Computed values

formula & symmetry & case & method & remark & substitution energy [eV] \\
\hline
Co3ZrB2 & R-3m, #166 & Zr-site Ta (Ta_{Zr}) (site 1 of 2), substituted fraction x = 1/6 & MS0 & doubtful: it includes the strain energy of another functional's geometry & 0.6 \\
Li2CaMgCl6 & R3 & Zn substituting for Ca, 1 in 4 & r²SCAN & - & 4.4 \\
Co4Hf3Ge4 & C2/m, #12 & Hf-site Ti (Ti_{Hf}) (6-fold site), substituted fraction x = 1/9 & optB88-vdW & doubtful: it includes the strain energy of another functional's geometry & 0.3 \\
TiNb2Se6 & - & Se-site P (P_{Se}) (next to 1 Nb and 2 Ti) in a sheet, substituted fraction x = 1/18 & vdW-DF-C09 & doubtful: it includes the strain energy of another functional's geometry & 1.2 \\